DFT results

According to ωB97X-D3(BJ), the reactant complex of the gas-phase protolysis Ti(CH3CH(CH3)O)4 + N2H4 → Ti(CH3CH(CH3)O)3(NH2NH) + CH3CH(CH3)OH (singlet) has a Ti-O bond length (bond that breaks during the reaction) of 1.84 Å, a Mayer bond order (MBO) of the Ti–O bond cleaved during the reaction of 0.89, a H-N bond length (bond that breaks during the reaction) of 1.02 Å, a Mayer bond order (MBO) of the H–N bond cleaved during the reaction of 0.97, a r(Ti–N) for the bond made in the reaction of 2.35 Å and a Mayer bond order of the Ti–N bond formed in the reaction of 0.38.
At the B3LYP-D4/C-PCM level, the third intermediate in the aqueous cleavage of the Ti-O bond of TiF3-OSi(OH)3 (a cluster model of a silicate of Ti) by H2O2 (keeping its O-O bond) (3 further explicit waters, etchant at 1 mol/L, a path on which the metal first binds the new group; at this point: with the bond whole and a new group other than water on the metal) shows a distance between the central Ti and the leaving O of 2.222 Å.
At the B3LYP-D4/C-PCM level, the third transition state in the aqueous cleavage of the Ti-O bond of Ti(OH)3-OTi(OH)3 (a cluster model of TiO2) by HF (no further explicit waters, etchant at 1 mol/L, a path on which the metal first binds the new group; at this point: Ti-O breaks) shows a distance between the central Ti and the leaving O of 2.982 Å and a magnitude of the imaginary frequency ν‡ of 71 cm⁻¹.